Calculated properties

[DFT-PBEsol] BeAuSb in No. 186: elastic stiffness constant C33 = 91.41 GPa, elastic stiffness constant C44 = 18.34 GPa, Poisson's ratio (Voigt–Reuss–Hill average) = 0.347, longitudinal sound speed in the polycrystalline material = 3.353 km s⁻¹, shear sound speed (polycrystalline) = 1.623 km s⁻¹, Debye temperature from elastic wave velocities = 201.4 K
[PET-OMAD-S (machine-learned potential)] AlCdZr4C2 in No. 187, under biaxial strain of -1.5% in the (0001) plane: elastic strain energy = 5.931 meV/atom, direction-averaged in-plane stress σ_ip (positive for tension) = -3.661 GPa